First-principles data

* ordered In0.25Al0.75As in P-43m, point defect Pd_i, ordered phase of the alloy: DFT (r2SCAN) Bader charge of the Pd atom in charge state +1 -0.42 e, Bader charge of the Pd atom in charge state 0 -0.44 e
* As2Se3 (arsenic(III) selenide) in C2/m, point defect Pd_i: r²SCAN+rVV10 Bader charge of the Pd atom in charge state +2 0.19 e, Bader charge of the Pd atom in charge state 0 -0.03 e